tetragonal LaIrAs in I4$_1$md, #109 was studied in r²SCAN, where its lattice constant a equals 4.220 Å, its lattice constant c equals 14.94 Å, its density equals 10.14 g/cm³, its mean distance to the nearest neighbour equals 2.710 Å, its shortest distance from La to its first shell of neighbours equals 3.208 Å and its longest distance from La to its first shell of neighbours equals 3.314 Å.
Within r2SCAN+D3(BJ), trigonal TaWSSe$_3$ in P$\bar{3}$m1, #164 (at 4 GPa) is found to have a lattice constant a of 3.297 Å, a lattice constant c of 24.59 Å, a density of 9.093 g/cm³, a mean distance to the nearest neighbour of 2.504 Å, a shortest distance from W to its first shell of neighbours of 2.421 Å and a longest distance from W to its first shell of neighbours of 2.528 Å.